We ran LDA on Ga₂In₂SSe₅ in P3̄m1, No. 164 and found that its theoretical band gap is 0.00 eV.
When As₂Li₃Sc in P3̄m1, No. 164 is calculated with PBEsol, the energy of formation is -0.93 eV per atom.
We ran r2SCAN on C₄Cr₂NbTa in R3m, No. 160 (R3m ordering, 20% unlike pairs) and found that its volume is 10.1 Å³ per atom.
We ran MACE-MPA-0 (machine-learned potential) on MnNi5 in Cmmm (remark: without LO-TO splitting) and found that its top optical phonon is 251 cm⁻¹.